Computed values

Within r2SCAN meta-GGA, NpCa3Na2S6 (#12) is found to have a magnetic moment per atom of 0.00 μ_B/atom.
Within r2SCAN meta-GGA, InZnPd6Ba2 (#148) is found to have a shear elastic modulus of 17.5 GPa, a Young's modulus of 49.0 GPa, a Poisson coefficient of 0.40, a calculated density of 8.19 g/cc, a bulk modulus under hydrostatic loading of 78.1 GPa and a universal anisotropy index A^U of 3.2.
YMg6Hf (Cmmm) was studied in r2SCAN meta-GGA, where its CIE 1976 lightness equals 80, its a* value equals 2, its CIE b* equals 1 and its C*ab equals 2.
Within r2SCAN meta-GGA, Cu2V (#191) is found to have a maximum sphere-projected spin moment of 1.21 Bohr magnetons.
Within HSE06 hybrid DFT, Ac3Cu2MnO9 (P-3m1) is found to have a maximum absolute local magnetic moment on Mn (atomic-sphere integration) of 2.70 Bohr magnetons, a maximum absolute local magnetic moment on Cu (atomic-sphere integration) of 0.86 Bohr magnetons and a maximum absolute local magnetic moment on O (atomic-sphere integration) of 0.29 Bohr magnetons.
stannite-type CdCu2SiTe4 was studied in HSE06 hybrid DFT, where its computed bandgap equals 1.29 eV.
PdRhMo2 (#123) was studied in r2SCAN meta-GGA, where its average Mo Bader charge equals 0.63 e, its average Rh Bader charge equals -0.65 e and its average Pd Bader charge equals -0.62 e.
Within r2SCAN meta-GGA, ZrPO4F (#15) is found to have a bulk modulus under hydrostatic loading of 34.2 GPa.
Within r2SCAN meta-GGA, Ba4SnBi (I41/amd) is found to have a compression modulus of 22 GPa.
BiGa (#129) was studied in r2SCAN+rVV10, where its average QTAIM atomic volume of Ga equals 19.9 Å3 and its average QTAIM atomic volume of Bi equals 32.2 Å3.
Within r2SCAN+rVV10 shifted to the HSE06 gap, C2H10Br2N4OS2 (#13) is found to have a zero-frequency electronic refractive index of 1.77, a clamped-ion dielectric permittivity ε(∞) of 3.13, a refractive index n (λ = 589 nm) of 1.80, a birefringence Δn at long wavelengths of 0.179, a Δn at 589 nm of 0.194 and an Abbe no. of 32.
UCaLiN3 (#11) was studied in r2SCAN shifted to the HSE06 gap + spin-orbit coupling, where its zero-frequency electronic refractive index equals 2.46, its clamped-ion dielectric permittivity ε(∞) equals 6.07, its refractive index n (λ = 589 nm) equals 2.66, its birefringence Δn at long wavelengths equals 0.377, its Δn at 589 nm equals 0.506 and its direct absorption onset at α = 1 μm⁻¹ equals 2.40 eV.